{"formula": "gas-phase reaction AlBr3 + NH3 → AlBr2(NH2) + HBr", "xc": "ωB97M-V//PBE0-D3(BJ)", "remark": "not checked against measurements", "ΔrH(298 K) [kJ/mol]": 49.5, "reaction free energy at 298 K and 1 bar [kJ/mol]": 48, "reaction free energy at 500 K and 1 bar [kJ/mol]": 45, "reaction free energy at 700 K and 1 bar [kJ/mol]": 42}
{"formula": "gas-phase reaction Al(OtBu)3 + H2S → Al(OtBu)2(SH) + tBuOH", "xc": "r2SCAN-D4//PBE0-D3(BJ)", "remark": "not checked against measurements", "ΔrH(298 K) [kJ/mol]": 27.4}
{"formula": "gas-phase insertion reaction of SiF2 with TaI5 giving Ta(SiF2I)I4", "xc": "PW6B95-D3(BJ)//ωB97X-D3(BJ)", "remark": "the same calculation in ωB97M-V missed its lab check on transition metals' reaction enthalpies; the bond is only partly broken in the product", "reaction enthalpy ΔH_r (298 K) [kJ/mol]": -130.2}
{"formula": "gas-phase reaction Y(hfac)3 + H2O → Y(OH)(hfac)2 + Hhfac", "case": "hfac: hexafluoroacetylacetonato", "xc": "ωB97M-V//PBE0-D3(BJ)", "remark": "not checked against measurements", "ΔrH(298 K) [kJ/mol]": 108.1, "reaction free energy at 298 K and 1 bar [kJ/mol]": 92, "reaction free energy at 500 K and 1 bar [kJ/mol]": 78, "reaction free energy at 700 K and 1 bar [kJ/mol]": 64}
{"formula": "the gas-phase reaction GaBr3 + NH3 → GaBr2(NH2) + HBr", "xc": "ωB97M(2)//PBE0-D3(BJ)", "remark": "not checked against measurements", "ΔrH(298 K) [kJ/mol]": 69.8}
{"formula": "the gas-phase reaction Ir(C2H4)2Cp → Ir(C2H4)Cp + C2H4", "xc": "PBE0-D3(BJ)", "remark": "not checked against measurements", "heat of reaction, ΔH, at 298 K [kJ/mol]": 211.3, "entropy change on reaction at a temperature of 298 K and a pressure of 1 bar [J/(mol K)]": 168}
{"formula": "gas-phase reaction AlH2(EtCp) → AlH + EtCpH", "case": "EtCpH: 1-ethylcyclopentadiene", "xc": "RPBE//PBE0-D3(BJ)", "remark": "not checked against measurements", "heat of reaction, ΔH, at 298 K [kJ/mol]": 169.3}
{"formula": "gas-phase reaction BHI2 → BI + HI", "xc": "PBE0-D3(BJ)", "remark": "not checked against measurements", "heat of reaction, ΔH, at 298 K [kJ/mol]": 356.6, "entropy change on reaction at a temperature of 298 K and a pressure of 1 bar [J/(mol K)]": 133}
{"formula": "the gas-phase reaction PH2(NiPr2) → PH + HNiPr2", "xc": "ωB97M-V//PBE0-D3(BJ)", "remark": "not checked against measurements", "ΔrH(298 K) [kJ/mol]": 206.8, "reaction free energy at 298 K and 1 bar [kJ/mol]": 159, "reaction free energy at 500 K and 1 bar [kJ/mol]": 126, "reaction free energy at 700 K and 1 bar [kJ/mol]": 93}
{"formula": "abstraction reaction SnCl4 + CH3 → SnCl3 + CH3Cl in the gas phase", "xc": "PBE0-D3(BJ)//ωB97X-D3(BJ)", "reaction enthalpy ΔH_r (298 K) [kJ/mol]": -11.4}
{"formula": "the gas-phase reaction In(NHtBu)3 → In(NH2)(NHtBu)2 + Me2C=CH2", "xc": "ωB97M(2)//PBE0-D3(BJ)", "remark": "not checked against measurements", "ΔrH(298 K) [kJ/mol]": 67.0}
{"formula": "the gas-phase reaction HfBr4 + NH3 → HfBr3(NH2) + HBr", "xc": "PBE0-D3(BJ)", "remark": "not checked against measurements", "ΔrH(298 K) [kJ/mol]": 75.7, "reaction entropy at a temperature of 298 K and a pressure of 1 bar [J/(mol K)]": 35}